Task: estimate the HSE06 result for Mg3Ti2Ru (space group P4/mmm).
Answer: computed band-gap energy 0.00 eV

Task: estimate the RS-DDH result for CsRbO (space group F-43m).
Answer: computed band-gap energy 3.41 eV

Q: What does r2SCAN+D3(BJ) give for InAl3Se4 (space group P63mc)?
A: The computed band-gap energy is 1.44 eV.

Q: What does HSE06 give for AgCuCdGeSe4 (space group I-4)?
A: The computed band-gap energy is 0.78 eV.

Q: What does PBEsol0 give for K4STe (space group R-3m) (on the lattice of Rb4STe)?
A: The computed band-gap energy is 3.16 eV.

Task: estimate the HISS result for Lu4Ir2AgAuC2 (space group I4/mmm).
Answer: computed band-gap energy 0.00 eV

Task: estimate the optB88-vdW result for YAu2Ge2 (space group I4/mmm).
Answer: computed band-gap energy 0.00 eV

Q: What does HSE06 give for Nb3Mo5 (space group Amm2)?
A: The computed band-gap energy is 0.00 eV.

Task: estimate the r²SCAN result for TiNH (space group F-43m).
Answer: computed band-gap energy 0.68 eV

Q: What does r²SCAN give for SrBeSi2As4 (space group I-4)?
A: The computed band-gap energy is 0.29 eV.

Task: estimate the HSE06 result for Cd2ZnS2Te (space group P3m1).
Answer: computed band-gap energy 0.54 eV

Task: estimate the LDA result for Ge3Si (space group R3m) (under biaxial strain of +2% in the (0001) plane) (remark: doubtful: the gap is so narrow that the bands may be crossed or inverted).
Answer: computed band-gap energy 0.14 eV